{"compound": "anti-CdI2-type dititanium oxide", "method": "DFT (PBEsol)", "volume [Å³ per atom]": 11.9}
{"compound": "YNi2TaO6", "space_group": "#146", "system": "on the lattice of ScNi2TaO6", "method": "DFT (r2SCAN)", "elastic constant C33 [GPa]": 253.3, "elastic constant C44 [GPa]": 83.32, "largest spin moment on one atom [μB]": 1.596, "Poisson's ratio (Hill average)": 0.353, "longitudinal speed of sound in a polycrystal [km/s]": 6.335, "transverse speed of sound in a polycrystal [km/s]": 3.017}
{"compound": "CdBiAsO5", "space_group": "#2", "method": "hybrid DFT (HSE06)", "calculated smallest direct gap [eV]": 4.706}
{"compound": "carbon dioxide", "space_group": "#60", "method": "vdW-DF3-opt2", "remark": "doubtful", "hole mass (harmonic mean over directions) [m_e]": 3.496}
{"compound": "Pt5Se6Te4", "space_group": "P-3m1", "method": "HSE06+D3(BJ)", "remark": "doubtful: it includes the strain energy of another functional's geometry", "energy of formation [eV per atom]": -0.43}
{"compound": "GeSiO3", "space_group": "Pm-3m", "method": "rev-vdW-DF2+U", "volume [Å³ per atom]": 9.3}
{"compound": "PH4Br", "space_group": "P4/nmm", "method": "HSE06+D3", "volume [Å³ per atom]": 13.1}
{"compound": "CaZn2O3", "space_group": "#71", "method": "SevenNet-l3i5 (machine-learned potential)", "lowest optical phonon at the zone centre (negative if imaginary) [cm⁻¹]": -123.5}
{"compound": "Mn4NiC2As", "space_group": "#187", "method": "PBEsol+DMFT", "largest lasting moment of a d shell in the paramagnet [μB]": 1.917, "largest instantaneous moment of a d shell [μB]": 2.576}
{"compound": "C10H20MgO12", "space_group": "#2", "system": "at 1 GPa", "method": "rVV10", "remark": "without LO-TO splitting", "top optical phonon [cm⁻¹]": 3439}
{"compound": "Sc2W2BC2", "space_group": "#1", "system": "-0.8% biaxial strain in the (001) plane", "method": "DFT (r2SCAN)", "density of states within about 0.4 eV of the Fermi level [states/eV per atom]": 0.393, "energy relative to the unstrained cell [meV/atom]": 2.188, "mean in-plane stress, positive in tension [GPa]": -3.325}
{"compound": "Rb2AgBiBr6", "space_group": "#225", "system": "+2% uniaxial strain along [111]", "method": "DFT (r2SCAN)", "energy relative to the unstrained cell [meV/atom]": 0.776, "uniaxial stress, positive in tension [GPa]": 0.365}
{"compound": "Y2SnC", "space_group": "#194", "system": "-3.6% uniaxial strain along [11-20]", "method": "LDA (VWN)", "density of states within about 0.2 eV of the Fermi level [states/eV per atom]": 0.399}
{"compound": "CaMgGe", "space_group": "#189", "method": "SOGGA11", "extinction coefficient at 193 nm": 1.718}
{"compound": "VAu", "space_group": "#166", "method": "DFT (r2SCAN)", "mean Fermi velocity [10⁵ m/s]": 3.470, "shear modulus (Hill average) [GPa]": 45.11, "Young's modulus (Hill average) [GPa]": 125.4, "energy relative to the P21/m structure [meV/atom]": 230.7, "Poisson's ratio (Hill average)": 0.390, "longitudinal speed of sound in a polycrystal [km/s]": 4.323}
{"compound": "Co5Fe3", "space_group": "Cmmm", "method": "MACE-MPA-0 (machine-learned potential)", "bulk modulus [GPa]": 204}